Relaxed structures from a DFT study of Ru substituting for Al at the coincidence interface of RuAl(110) with O-terminated α-quartz SiO2(0001)

They can include metastable forms and reference structures, such as a clean host or a free molecule. Learned potentials proposed many of the starting structures, and made any amorphous part.

A slab (Al65O72Ru67Si30, net moment 1.2 μB), relaxed in r2SCAN with the first 38 atoms held:
234
Lattice="0 8.4365 0 -14.9137 0 0 0 0 36.77" pbc="T T F"
Si -7.204 1.386 15.148
Si -12.244 1.448 15.185
Si -4.684 5.603 15.159
Si -9.737 5.685 15.162
Si -14.626 5.866 15.25
Si -2.287 1.564 15.309
O -5.94 1.934 15.997
O -3.353 5.96 16.013
O -13.342 0.714 16.137
O -10.944 1.733 16.104
O -10.786 4.905 16.141
O -5.75 5.009 16.231
O -13.321 6.007 16.181
O -8.534 6.11 16.173
O -8.107 0.61 16.287
O -1.005 1.626 16.315
O -3.445 1.168 16.419
O -0.766 5.387 16.441
Al -2.356 5.418 17.439
Al -5.171 1.172 17.478
Al -14.395 1.254 17.497
Ru -10.044 3.383 17.598
Ru -6.549 3.363 17.613
Al -11.093 0.989 17.743
Al -8.234 5.227 17.739
Al -11.251 5.661 17.727
Ru -9.485 7.542 17.656
Ru -12.856 7.611 17.681
Ru -3.693 7.573 17.708
Al -8.305 1.555 17.815
Ru -0.801 3.388 17.809
Al -14.129 5.356 17.78
Ru -6.838 7.683 17.772
Al -2.236 1.227 17.909
Ru -3.743 3.349 17.896
Al -5.337 5.646 17.859
Ru -0.823 7.485 17.901
Ru -12.723 3.238 17.984
O -13.849 2.842 6.517
O -3.939 2.791 6.521
O -1.363 6.988 6.506
O -8.907 2.719 6.588
O -11.407 6.955 6.598
O -6.419 6.983 6.593
O -14.806 1.987 7.495
O -4.86 2.015 7.596
O -12.312 6.103 7.626
O -2.322 6.22 7.554
O -9.785 1.905 7.671
O -7.323 6.196 7.675
Si -13.893 3.192 8.094
Si -8.886 3.177 8.138
Si -3.903 3.242 8.073
Si -6.386 7.441 8.143
Si -1.37 7.44 8.057
Si -11.426 7.355 8.167
O -2.021 0.371 8.546
O -7.045 0.361 8.649
O -9.604 4.504 8.647
O -4.531 4.612 8.582
O -12.163 0.23 8.693
O -14.597 4.508 8.656
O -2.671 2.879 9.047
O -12.681 2.801 9.084
O -7.622 2.886 9.103
O -10.181 7.029 9.143
O -5.14 7.11 9.114
O -0.159 7.077 9.059
Si -2.125 1.5 9.686
Si -14.58 5.695 9.741
Si -4.609 5.718 9.747
Si -12.167 1.429 9.769
Si -7.103 1.507 9.777
Si -9.633 5.644 9.784
O -10.679 1.659 10.346
O -13.099 5.9 10.35
O -0.687 1.808 10.358
O -8.165 5.869 10.415
O -3.165 5.987 10.426
O -5.653 1.751 10.453
O -3.147 0.976 10.828
O -8.157 1.048 10.915
O -5.643 5.192 10.874
O -13.169 1.053 10.992
O -10.645 5.182 10.966
O -0.664 5.327 10.961
Si -4.582 1.187 11.531
Si -9.64 1.251 11.515
Si -7.101 5.387 11.538
Si -14.645 1.339 11.579
Si -12.117 5.462 11.561
Si -2.139 5.508 11.582
O -5.073 8.214 12.143
O -0.335 -0.001 12.244
O -7.545 3.987 12.213
O -2.605 4.081 12.177
O -10.072 8.299 12.213
O -12.649 4.135 12.304
O -9.652 2.457 12.589
O -12.093 6.666 12.634
O -4.417 2.252 12.74
O -14.62 2.485 12.721
O -7.03 6.535 12.672
O -2.112 6.603 12.782
Si -8.616 3.459 13.312
Si -3.533 3.455 13.337
Si -6.039 7.633 13.307
Si -11.106 7.738 13.321
Si -13.643 3.555 13.438
Si -1.216 7.782 13.425
O -6.902 0.409 13.913
O -11.974 0.524 13.894
O -4.505 4.581 13.928
O -9.376 4.741 13.912
O -14.522 4.74 14.098
O -2.16 0.432 14.163
O -7.921 2.687 14.53
O -5.181 6.995 14.503
O -10.321 7.054 14.542
O -12.826 2.854 14.633
O -2.596 2.952 14.568
O -0.221 7.22 14.566
Ru -12.733 1.353 19.646
Ru -6.719 1.247 19.701
Ru -3.726 5.442 19.716
Ru -9.723 5.491 19.736
Ru -0.832 5.542 19.744
Ru -0.735 1.231 19.794
Ru -9.74 1.257 19.774
Ru -3.822 1.29 19.784
Al -8.244 3.375 19.76
Ru -12.699 5.438 19.758
Ru -6.781 5.496 19.777
Al -11.222 7.581 19.754
Al -5.239 7.583 19.805
Al -14.321 3.421 19.931
Al -11.102 3.401 19.913
Al -5.326 3.4 19.851
Al -2.232 3.351 19.896
Al -14.137 7.591 19.855
Al -8.259 7.596 19.858
Al -2.347 7.635 19.884
Al -8.209 1.244 21.867
Al -14.186 1.268 21.907
Al -11.24 1.276 21.882
Al -5.285 1.273 21.91
Al -2.29 1.257 21.895
Ru -12.712 3.381 21.923
Ru -9.691 3.363 21.942
Ru -6.78 3.38 21.901
Ru -3.779 3.369 21.923
Al -14.218 5.49 21.891
Al -11.204 5.477 21.894
Al -8.255 5.503 21.9
Al -5.247 5.474 21.878
Al -2.292 5.492 21.919
Ru -12.694 7.592 21.895
Ru -9.746 7.599 21.908
Ru -6.738 7.584 21.927
Ru -3.792 7.593 21.929
Ru -0.779 7.594 21.916
Ru -0.801 3.375 21.975
Ru -12.723 1.242 24.006
Ru -9.717 1.278 23.993
Ru -6.749 1.26 24.016
Ru -3.775 1.263 24.024
Ru -0.796 1.265 24.005
Al -14.165 3.376 24.038
Al -11.241 3.373 24.021
Al -5.289 3.37 24.012
Al -2.303 3.377 24.043
Ru -12.725 5.506 24.012
Ru -9.724 5.461 24.023
Ru -6.747 5.479 24.019
Ru -3.783 5.486 24.023
Ru -0.783 5.49 24.02
Al -14.215 7.592 24.033
Al -11.211 7.589 24.023
Al -8.261 7.584 24.035
Al -2.272 7.591 24.031
Al -8.216 3.374 24.058
Al -5.256 7.591 24.053
Al -11.22 1.264 25.976
Al -11.233 5.483 26.015
Al -8.207 1.234 26.058
Al -14.255 1.284 26.062
Al -5.266 1.255 26.147
Al -2.267 1.258 26.122
Ru -3.826 3.371 26.109
Ru -0.766 3.387 26.11
Al -14.215 5.477 26.111
Al -8.231 5.498 26.1
Al -5.261 5.485 26.14
Al -2.276 5.498 26.114
Ru -6.745 7.582 26.15
Ru -3.733 7.596 26.149
Ru -12.644 3.375 26.234
Ru -6.808 3.364 26.212
Ru -9.81 7.586 26.228
Ru -0.737 7.597 26.201
Ru -9.713 3.358 26.275
Ru -12.745 7.611 26.281
Al -2.301 3.374 27.995
Ru -9.794 1.122 28.067
Ru -12.665 1.401 28.063
Ru -12.636 5.413 28.14
Ru -9.82 5.554 28.136
Al -14.329 3.41 28.225
Al -5.262 3.357 28.197
Al -8.141 7.555 28.217
Al -5.226 7.591 28.164
Ru -6.797 1.262 28.297
Ru -3.73 1.269 28.345
Ru -0.767 1.277 28.314
Ru -6.763 5.447 28.28
Ru -3.73 5.481 28.332
Ru -0.803 5.507 28.303
Al -2.233 7.61 28.258
Ru -8.375 3.34 28.446
Ru -14.111 7.623 28.454
Ru -10.959 3.322 28.574
Ru -11.509 7.642 28.584
Al -5.282 1.229 30.139
Al -5.258 5.49 30.141
Al -13.925 1.068 30.176
Ru -11.233 1.26 30.176
Al -8.558 1.494 30.192
Al -2.194 1.976 30.227
Ru -12.825 3.454 30.194
Al -2.223 4.776 30.232
Al -8.383 5.23 30.158
Al -14.086 5.71 30.152
Ru -9.623 7.512 30.191
Al -11.227 5.481 30.291

A slab (Al65O72Ru67Si30, net moment 2.9 μB), relaxed in r2SCAN with the first 38 atoms held:
234
Lattice="0 8.4365 0 -14.9137 0 0 0 0 36.77" pbc="T T F"
Si -7.204 1.386 15.148
Si -12.244 1.448 15.185
Si -4.684 5.603 15.159
Si -9.737 5.685 15.162
Si -14.626 5.866 15.25
Si -2.287 1.564 15.309
O -5.94 1.934 15.997
O -3.353 5.96 16.013
O -13.342 0.714 16.137
O -10.944 1.733 16.104
O -10.786 4.905 16.141
O -5.75 5.009 16.231
O -13.321 6.007 16.181
O -8.534 6.11 16.173
O -8.107 0.61 16.287
O -1.005 1.626 16.315
O -3.445 1.168 16.419
O -0.766 5.387 16.441
Al -2.356 5.418 17.439
Al -5.171 1.172 17.478
Al -14.395 1.254 17.497
Ru -10.044 3.383 17.598
Ru -6.549 3.363 17.613
Al -11.093 0.989 17.743
Al -8.234 5.227 17.739
Al -11.251 5.661 17.727
Ru -9.485 7.542 17.656
Ru -12.856 7.611 17.681
Ru -3.693 7.573 17.708
Al -8.305 1.555 17.815
Ru -0.801 3.388 17.809
Al -14.129 5.356 17.78
Ru -6.838 7.683 17.772
Al -2.236 1.227 17.909
Ru -3.743 3.349 17.896
Al -5.337 5.646 17.859
Ru -0.823 7.485 17.901
Ru -12.723 3.238 17.984
O -13.849 2.84 6.516
O -3.939 2.791 6.52
O -1.364 6.988 6.505
O -8.907 2.719 6.586
O -11.407 6.954 6.597
O -6.418 6.983 6.592
O -14.806 1.984 7.494
O -4.86 2.014 7.594
O -12.311 6.101 7.626
O -2.321 6.218 7.552
O -9.784 1.903 7.669
O -7.321 6.194 7.673
Si -13.893 3.19 8.093
Si -8.885 3.176 8.137
Si -3.902 3.24 8.072
Si -6.385 7.44 8.142
Si -1.37 7.437 8.057
Si -11.424 7.354 8.165
O -2.023 0.367 8.548
O -9.602 4.502 8.647
O -4.53 4.609 8.582
O -12.161 0.229 8.693
O -7.046 0.357 8.65
O -14.597 4.505 8.655
O -2.67 2.877 9.045
O -12.681 2.799 9.082
O -7.619 2.885 9.1
O -10.178 7.028 9.141
O -5.139 7.108 9.113
O -0.158 7.074 9.058
Si -2.125 1.498 9.686
Si -14.579 5.692 9.74
Si -4.607 5.717 9.746
Si -12.165 1.428 9.768
Si -7.102 1.506 9.776
Si -9.632 5.644 9.783
O -10.678 1.659 10.346
O -13.098 5.896 10.348
O -0.685 1.807 10.356
O -8.163 5.868 10.413
O -3.163 5.987 10.424
O -5.651 1.749 10.45
O -3.145 0.978 10.83
O -8.156 1.051 10.915
O -5.642 5.191 10.875
O -13.168 1.051 10.991
O -10.643 5.182 10.965
O -0.663 5.326 10.961
Si -4.581 1.187 11.531
Si -9.639 1.252 11.515
Si -7.099 5.387 11.538
Si -14.644 1.339 11.578
Si -12.115 5.462 11.561
Si -2.138 5.508 11.582
O -5.073 8.215 12.143
O -0.335 0.001 12.245
O -7.544 3.987 12.213
O -2.605 4.081 12.176
O -10.07 8.3 12.214
O -12.645 4.136 12.307
O -9.652 2.458 12.589
O -12.093 6.669 12.63
O -4.418 2.253 12.739
O -14.618 2.487 12.718
O -7.029 6.535 12.671
O -2.111 6.603 12.781
Si -8.616 3.46 13.312
Si -3.533 3.455 13.337
Si -6.039 7.633 13.307
Si -11.105 7.739 13.321
Si -13.642 3.555 13.438
Si -1.216 7.783 13.425
O -6.902 0.408 13.913
O -11.974 0.524 13.894
O -4.506 4.581 13.928
O -9.375 4.741 13.912
O -14.522 4.74 14.098
O -2.161 0.431 14.164
O -7.921 2.687 14.529
O -5.181 6.995 14.503
O -10.321 7.054 14.542
O -12.827 2.853 14.633
O -2.596 2.951 14.567
O -0.221 7.22 14.565
Ru -12.732 1.352 19.648
Ru -6.723 1.246 19.7
Ru -3.724 5.443 19.711
Ru -9.726 5.492 19.737
Ru -0.829 5.542 19.742
Ru -0.731 1.232 19.794
Ru -9.741 1.258 19.777
Ru -3.822 1.291 19.781
Al -8.247 3.376 19.76
Al -5.328 3.4 19.848
Ru -12.699 5.441 19.76
Ru -6.784 5.499 19.776
Al -11.221 7.583 19.757
Al -5.24 7.585 19.804
Al -14.317 3.422 19.93
Al -11.104 3.401 19.916
Al -2.23 3.351 19.893
Al -14.134 7.593 19.859
Al -8.264 7.598 19.862
Al -2.345 7.637 19.88
Al -8.218 1.248 21.872
Al -14.183 1.265 21.914
Al -11.241 1.278 21.89
Al -5.29 1.273 21.904
Al -2.281 1.257 21.891
Ru -12.712 3.379 21.927
Ru -6.78 3.382 21.896
Ru -3.779 3.368 21.917
Al -14.216 5.489 21.894
Al -11.207 5.475 21.898
Al -8.262 5.503 21.899
Al -5.245 5.477 21.867
Al -2.289 5.491 21.911
Ru -12.689 7.59 21.904
Ru -9.753 7.602 21.922
Ru -6.744 7.587 21.922
Ru -3.789 7.595 21.919
Ru -0.777 7.592 21.915
Ru -9.696 3.365 21.95
Ru -0.796 3.373 21.97
Ru -12.718 1.244 24.025
Ru -9.728 1.273 24.019
Ru -6.758 1.259 24.012
Ru -3.771 1.267 24.003
Ru -0.789 1.26 24.014
Al -14.167 3.372 24.04
Al -11.239 3.373 24.029
Al -8.218 3.376 24.046
Al -5.298 3.371 24.002
Al -2.293 3.374 24.031
Ru -12.723 5.501 24.017
Ru -9.732 5.474 24.033
Ru -6.745 5.49 23.998
Ru -3.779 5.483 24.006
Ru -0.786 5.487 24.015
Al -14.214 7.592 24.031
Al -8.269 7.59 24.043
Al -5.25 7.595 24.031
Al -2.273 7.59 24.021
Al -11.211 7.591 24.058
Al -11.224 1.249 26.031
Al -11.235 5.498 26.032
Al -8.241 1.242 26.066
Al -14.233 1.285 26.102
Al -5.247 1.258 26.095
Al -2.282 1.252 26.109
Ru -3.821 3.375 26.084
Ru -0.767 3.375 26.111
Al -14.229 5.462 26.102
Al -8.229 5.505 26.061
Al -5.252 5.49 26.097
Al -2.282 5.496 26.11
Ru -6.758 7.594 26.132
Ru -3.745 7.592 26.133
Ru -12.624 3.373 26.25
Ru -6.821 3.372 26.225
Ru -0.746 7.592 26.191
Ru -9.696 3.376 26.259
Ru -12.775 7.593 26.254
Ru -9.753 7.589 26.392
Al -2.322 3.373 27.985
Ru -9.8 1.199 28.134
Ru -12.672 1.333 28.138
Ru -12.674 5.413 28.139
Ru -9.798 5.547 28.131
Ru -6.77 1.272 28.184
Al -14.326 3.373 28.227
Al -5.224 3.374 28.172
Ru -6.77 5.475 28.184
Al -5.226 7.592 28.161
Al -2.251 7.592 28.245
Ru -3.767 1.263 28.339
Ru -0.824 1.263 28.287
Ru -3.766 5.483 28.341
Ru -0.824 5.483 28.287
Ru -10.981 3.374 28.495
Ru -8.381 3.372 28.466
Ru -14.141 7.591 28.453
Ru -8.053 7.593 28.485
Ru -11.565 7.59 28.559
Al -5.351 1.333 30.139
Al -5.354 5.414 30.139
Al -14.122 1.14 30.15
Al -8.288 1.29 30.175
Al -2.245 1.979 30.22
Ru -12.807 3.373 30.228
Al -2.244 4.765 30.22
Al -8.288 5.455 30.174
Al -14.124 5.605 30.151
Ru -9.787 7.59 30.217
Al -11.233 1.334 30.278
Al -11.232 5.411 30.278

A slab (Al65O72Ru67Si30, net moment 1.7 μB), relaxed in r2SCAN with the first 38 atoms held:
234
Lattice="0 8.4365 0 -14.9137 0 0 0 0 36.77" pbc="T T F"
Si -7.204 1.386 15.148
Si -12.244 1.448 15.185
Si -4.684 5.603 15.159
Si -9.737 5.685 15.162
Si -14.626 5.866 15.25
Si -2.287 1.564 15.309
O -5.94 1.934 15.997
O -3.353 5.96 16.013
O -13.342 0.714 16.137
O -10.944 1.733 16.104
O -10.786 4.905 16.141
O -5.75 5.009 16.231
O -13.321 6.007 16.181
O -8.534 6.11 16.173
O -8.107 0.61 16.287
O -1.005 1.626 16.315
O -3.445 1.168 16.419
O -0.766 5.387 16.441
Al -2.356 5.418 17.439
Al -5.171 1.172 17.478
Al -14.395 1.254 17.497
Ru -10.044 3.383 17.598
Ru -6.549 3.363 17.613
Al -11.093 0.989 17.743
Al -8.234 5.227 17.739
Al -11.251 5.661 17.727
Ru -9.485 7.542 17.656
Ru -12.856 7.611 17.681
Ru -3.693 7.573 17.708
Al -8.305 1.555 17.815
Ru -0.801 3.388 17.809
Al -14.129 5.356 17.78
Ru -6.838 7.683 17.772
Al -2.236 1.227 17.909
Ru -3.743 3.349 17.896
Al -5.337 5.646 17.859
Ru -0.823 7.485 17.901
Ru -12.723 3.238 17.984
O -13.851 2.839 6.516
O -3.94 2.79 6.521
O -1.364 6.989 6.505
O -8.907 2.72 6.586
O -11.407 6.956 6.597
O -6.419 6.984 6.592
O -14.808 1.984 7.496
O -4.861 2.014 7.596
O -12.311 6.103 7.625
O -2.322 6.218 7.552
O -9.785 1.904 7.669
O -7.322 6.194 7.673
Si -13.894 3.19 8.094
Si -8.885 3.176 8.137
Si -3.903 3.24 8.073
Si -6.387 7.44 8.143
Si -1.371 7.438 8.058
Si -11.424 7.355 8.165
O -2.025 0.367 8.549
O -9.603 4.503 8.648
O -4.53 4.61 8.582
O -12.162 0.23 8.693
O -7.048 0.357 8.651
O -14.597 4.506 8.655
O -2.671 2.877 9.046
O -12.682 2.8 9.083
O -7.62 2.885 9.101
O -10.179 7.028 9.142
O -5.14 7.108 9.113
O -0.159 7.075 9.059
Si -2.125 1.498 9.686
Si -14.58 5.693 9.74
Si -4.608 5.717 9.747
Si -12.166 1.429 9.769
Si -7.103 1.506 9.777
Si -9.632 5.644 9.784
O -10.679 1.66 10.346
O -13.099 5.897 10.349
O -0.686 1.807 10.356
O -8.163 5.87 10.414
O -3.165 5.987 10.425
O -5.652 1.749 10.451
O -3.145 0.978 10.831
O -8.157 1.051 10.916
O -5.643 5.191 10.875
O -13.168 1.052 10.992
O -10.644 5.183 10.966
O -0.664 5.325 10.961
Si -4.582 1.187 11.531
Si -9.64 1.252 11.516
Si -7.101 5.386 11.538
Si -14.645 1.339 11.579
Si -12.116 5.461 11.561
Si -2.138 5.507 11.582
O -5.074 8.214 12.142
O -0.335 0 12.245
O -7.547 3.987 12.212
O -2.606 4.08 12.176
O -10.073 8.299 12.212
O -12.646 4.135 12.306
O -9.653 2.456 12.592
O -12.094 6.667 12.632
O -4.42 2.252 12.74
O -14.619 2.487 12.719
O -7.03 6.534 12.672
O -2.111 6.602 12.781
Si -8.617 3.459 13.312
Si -3.534 3.455 13.337
Si -6.039 7.633 13.307
Si -11.106 7.738 13.321
Si -13.642 3.555 13.438
Si -1.216 7.783 13.425
O -6.902 0.408 13.913
O -11.974 0.524 13.895
O -4.506 4.581 13.928
O -9.375 4.741 13.912
O -14.522 4.74 14.098
O -2.161 0.431 14.164
O -7.92 2.687 14.529
O -5.181 6.995 14.503
O -10.321 7.054 14.541
O -12.827 2.853 14.633
O -2.597 2.951 14.567
O -0.221 7.22 14.566
Ru -12.731 1.355 19.649
Ru -6.721 1.249 19.701
Ru -3.727 5.446 19.714
Ru -9.725 5.493 19.737
Ru -0.83 5.544 19.741
Ru -0.732 1.234 19.794
Ru -9.741 1.26 19.776
Ru -3.823 1.293 19.783
Al -8.244 3.377 19.762
Al -5.327 3.403 19.849
Ru -12.699 5.441 19.76
Ru -6.782 5.5 19.776
Al -11.221 7.584 19.753
Al -5.241 7.587 19.803
Al -14.321 3.424 19.931
Al -11.102 3.403 19.913
Al -2.231 3.354 19.894
Al -14.134 7.595 19.854
Al -8.26 7.6 19.858
Al -2.347 7.639 19.881
Al -8.217 1.25 21.872
Al -14.183 1.269 21.914
Al -11.237 1.278 21.892
Al -5.291 1.277 21.911
Al -2.282 1.256 21.894
Ru -12.709 3.381 21.923
Ru -9.695 3.367 21.945
Ru -6.778 3.384 21.9
Ru -3.777 3.37 21.921
Al -14.215 5.489 21.894
Al -11.203 5.478 21.9
Al -8.261 5.505 21.899
Al -5.248 5.476 21.875
Al -2.29 5.495 21.913
Ru -12.692 7.592 21.899
Ru -9.751 7.603 21.909
Ru -6.742 7.589 21.921
Ru -3.794 7.596 21.92
Ru -0.773 7.594 21.909
Ru -0.8 3.375 21.974
Ru -12.716 1.244 24.027
Ru -9.724 1.283 24.019
Ru -6.763 1.254 24.026
Ru -3.772 1.254 24.013
Ru -0.786 1.27 24.012
Al -14.158 3.375 24.033
Al -11.241 3.376 24.024
Al -8.208 3.379 24.05
Al -5.291 3.374 24.002
Al -2.308 3.377 24.045
Ru -12.72 5.506 24.02
Ru -9.727 5.469 24.032
Ru -6.751 5.501 24.014
Ru -3.781 5.501 24.017
Ru -0.783 5.482 24.013
Al -14.224 7.594 24.028
Al -11.206 7.594 24.031
Al -8.277 7.593 24.027
Al -5.263 7.598 24.042
Al -2.252 7.593 24.004
Al -11.221 1.265 26.047
Al -11.231 5.487 26.048
Al -8.236 1.233 26.088
Al -14.231 1.282 26.102
Al -5.262 1.27 26.107
Al -2.274 1.262 26.093
Ru -3.831 3.377 26.111
Ru -0.748 3.377 26.103
Al -14.227 5.47 26.102
Al -8.225 5.52 26.085
Al -5.267 5.483 26.11
Al -2.274 5.491 26.093
Ru -3.756 7.594 26.147
Ru -9.688 3.379 26.234
Ru -6.809 3.375 26.215
Ru -12.774 7.595 26.232
Ru -6.72 7.596 26.178
Ru -0.749 7.594 26.207
Ru -12.629 3.375 26.254
Ru -9.817 7.591 26.265
Al -2.272 3.376 27.983
Ru -12.682 1.339 28.144
Ru -12.684 5.414 28.146
Ru -9.768 1.191 28.155
Ru -6.766 1.315 28.22
Al -14.335 3.375 28.243
Ru -6.765 5.438 28.223
Ru -9.767 5.561 28.152
Al -2.311 7.595 28.248
Ru -0.829 1.246 28.28
Ru -3.748 1.305 28.26
Al -5.264 3.377 28.268
Ru -3.747 5.448 28.259
Ru -0.829 5.505 28.28
Al -8.085 7.594 28.282
Ru -5.206 7.595 28.312
Ru -8.385 3.376 28.431
Ru -14.095 7.594 28.439
Ru -10.962 3.377 28.472
Ru -11.504 7.594 28.479
Al -5.284 0.818 30.13
Al -14.145 1.211 30.147
Al -14.147 5.535 30.148
Al -5.28 5.934 30.13
Al -8.291 1.291 30.168
Al -2.319 1.954 30.194
Ru -12.759 3.374 30.21
Al -2.319 4.796 30.194
Al -8.293 5.459 30.168
Ru -9.727 7.593 30.209
Al -11.227 1.281 30.274
Al -11.228 5.468 30.274

A slab (Al65O72Ru67Si30, net moment 2.6 μB), relaxed in r2SCAN with the first 38 atoms held:
234
Lattice="0 8.4365 0 -14.9137 0 0 0 0 36.77" pbc="T T F"
Si -7.204 1.386 15.148
Si -12.244 1.448 15.185
Si -4.684 5.603 15.159
Si -9.737 5.685 15.162
Si -14.626 5.866 15.25
Si -2.287 1.564 15.309
O -5.94 1.934 15.997
O -3.353 5.96 16.013
O -13.342 0.714 16.137
O -10.944 1.733 16.104
O -10.786 4.905 16.141
O -5.75 5.009 16.231
O -13.321 6.007 16.181
O -8.534 6.11 16.173
O -8.107 0.61 16.287
O -1.005 1.626 16.315
O -3.445 1.168 16.419
O -0.766 5.387 16.441
Al -2.356 5.418 17.439
Al -5.171 1.172 17.478
Al -14.395 1.254 17.497
Ru -10.044 3.383 17.598
Ru -6.549 3.363 17.613
Al -11.093 0.989 17.743
Al -8.234 5.227 17.739
Al -11.251 5.661 17.727
Ru -9.485 7.542 17.656
Ru -12.856 7.611 17.681
Ru -3.693 7.573 17.708
Al -8.305 1.555 17.815
Ru -0.801 3.388 17.809
Al -14.129 5.356 17.78
Ru -6.838 7.683 17.772
Al -2.236 1.227 17.909
Ru -3.743 3.349 17.896
Al -5.337 5.646 17.859
Ru -0.823 7.485 17.901
Ru -12.723 3.238 17.984
O -13.851 2.838 6.517
O -3.94 2.79 6.521
O -1.363 6.989 6.505
O -8.908 2.72 6.586
O -11.407 6.955 6.597
O -6.42 6.984 6.592
O -14.807 1.983 7.497
O -4.861 2.014 7.595
O -12.312 6.102 7.625
O -2.321 6.218 7.551
O -9.785 1.904 7.669
O -7.322 6.194 7.674
Si -13.894 3.189 8.094
Si -8.886 3.176 8.137
Si -3.903 3.24 8.072
Si -6.386 7.439 8.143
Si -1.371 7.438 8.057
Si -11.425 7.354 8.165
O -2.025 0.366 8.549
O -9.603 4.502 8.649
O -4.53 4.61 8.582
O -12.162 0.229 8.693
O -7.047 0.357 8.651
O -14.597 4.506 8.655
O -2.671 2.877 9.045
O -12.681 2.799 9.083
O -7.62 2.885 9.101
O -10.179 7.028 9.141
O -5.139 7.108 9.112
O -0.159 7.075 9.059
Si -2.125 1.498 9.686
Si -14.58 5.692 9.74
Si -4.608 5.717 9.746
Si -12.166 1.428 9.769
Si -7.103 1.506 9.776
Si -9.632 5.644 9.784
O -10.679 1.66 10.346
O -13.099 5.897 10.349
O -0.686 1.807 10.356
O -8.163 5.87 10.413
O -3.164 5.987 10.425
O -5.652 1.749 10.451
O -3.145 0.978 10.831
O -8.156 1.051 10.916
O -5.643 5.191 10.874
O -13.168 1.052 10.992
O -10.643 5.183 10.966
O -0.664 5.325 10.961
Si -4.582 1.187 11.531
Si -9.64 1.251 11.516
Si -7.1 5.387 11.538
Si -14.645 1.339 11.579
Si -12.116 5.462 11.561
Si -2.138 5.508 11.582
O -5.074 8.215 12.142
O -0.335 0.001 12.245
O -7.546 3.987 12.211
O -2.606 4.081 12.176
O -10.072 8.299 12.213
O -12.646 4.135 12.306
O -9.653 2.456 12.591
O -12.094 6.668 12.632
O -4.419 2.252 12.74
O -14.619 2.487 12.719
O -7.03 6.534 12.672
O -2.111 6.602 12.781
Si -8.616 3.459 13.312
Si -3.534 3.455 13.337
Si -6.039 7.633 13.307
Si -11.106 7.738 13.321
Si -13.642 3.555 13.438
Si -1.216 7.783 13.425
O -6.902 0.408 13.913
O -11.974 0.524 13.895
O -4.506 4.581 13.928
O -9.375 4.741 13.912
O -14.522 4.74 14.098
O -2.161 0.431 14.164
O -7.92 2.687 14.529
O -5.181 6.995 14.503
O -10.321 7.053 14.541
O -12.827 2.853 14.633
O -2.597 2.951 14.567
O -0.221 7.22 14.565
Ru -12.733 1.353 19.649
Ru -6.72 1.25 19.7
Ru -3.726 5.444 19.715
Ru -9.725 5.493 19.736
Ru -0.83 5.544 19.743
Ru -0.732 1.233 19.796
Ru -9.741 1.26 19.775
Ru -3.822 1.293 19.784
Al -8.246 3.377 19.758
Al -5.324 3.402 19.846
Ru -12.7 5.443 19.761
Ru -6.782 5.499 19.776
Al -11.221 7.584 19.754
Al -5.239 7.586 19.803
Al -14.319 3.424 19.931
Al -11.109 3.403 19.909
Al -2.229 3.353 19.893
Al -14.139 7.594 19.857
Al -8.259 7.6 19.859
Al -2.346 7.638 19.884
Al -8.215 1.25 21.872
Al -14.186 1.267 21.919
Al -11.241 1.278 21.891
Al -5.288 1.274 21.912
Al -2.281 1.258 21.898
Ru -12.712 3.381 21.929
Ru -9.701 3.366 21.931
Ru -6.776 3.384 21.889
Ru -3.777 3.37 21.914
Al -14.219 5.491 21.898
Al -11.206 5.479 21.899
Al -8.259 5.504 21.899
Al -5.245 5.479 21.876
Al -2.288 5.492 21.918
Ru -12.694 7.593 21.895
Ru -9.749 7.603 21.909
Ru -6.739 7.589 21.927
Ru -3.79 7.596 21.928
Ru -0.78 7.594 21.918
Ru -0.797 3.375 21.974
Ru -12.717 1.247 24.031
Ru -9.726 1.275 24.01
Ru -6.758 1.279 24.023
Ru -3.768 1.275 24.017
Ru -0.788 1.262 24.021
Al -14.172 3.374 24.046
Al -11.234 3.375 24.025
Al -8.233 3.378 24.013
Al -5.286 3.373 23.996
Al -2.288 3.376 24.038
Ru -12.722 5.501 24.024
Ru -9.729 5.474 24.023
Ru -6.745 5.474 24.011
Ru -3.778 5.477 24.021
Ru -0.785 5.489 24.023
Al -14.218 7.593 24.025
Al -11.215 7.593 24.021
Al -8.253 7.592 24.033
Al -5.257 7.597 24.047
Al -2.274 7.591 24.033
Al -11.211 1.275 26.044
Al -11.222 5.476 26.044
Al -8.236 1.224 26.072
Al -5.251 1.243 26.109
Al -14.229 1.289 26.106
Al -2.278 1.256 26.111
Ru -3.862 3.375 26.122
Ru -0.771 3.376 26.126
Al -14.224 5.46 26.107
Al -8.226 5.525 26.069
Al -5.256 5.507 26.113
Al -2.28 5.493 26.111
Ru -9.655 3.377 26.228
Ru -6.801 3.374 26.224
Ru -12.769 7.594 26.241
Ru -9.835 7.591 26.236
Ru -6.749 7.594 26.152
Ru -3.73 7.592 26.158
Ru -0.728 7.592 26.208
Ru -12.625 3.373 26.253
Al -2.343 3.374 28.005
Ru -9.744 1.218 28.139
Ru -12.67 1.335 28.143
Ru -12.67 5.414 28.145
Ru -9.745 5.531 28.135
Ru -6.758 1.216 28.21
Al -14.318 3.375 28.244
Ru -6.759 5.534 28.212
Al -8.204 7.593 28.218
Al -5.204 7.593 28.229
Ru -3.762 1.255 28.289
Ru -0.816 1.259 28.286
Ru -5.358 3.375 28.3
Ru -3.76 5.494 28.292
Ru -0.816 5.491 28.286
Al -2.229 7.595 28.279
Ru -8.297 3.375 28.418
Ru -14.079 7.592 28.447
Ru -10.968 3.375 28.467
Ru -11.476 7.592 28.471
Al -14.129 1.201 30.148
Al -14.13 5.543 30.148
Al -8.284 1.327 30.158
Al -5.284 1.757 30.154
Al -2.28 1.938 30.214
Ru -12.745 3.373 30.219
Al -2.277 4.804 30.215
Al -5.284 4.989 30.154
Al -8.289 5.419 30.156
Ru -9.685 7.592 30.215
Al -11.206 1.265 30.258
Al -11.206 5.482 30.258
